Hf6HgBi2 (P-62m), on the lattice of Hf6ZnBi2; GGA-PBEsol; computed band-gap energy: 0.0 eV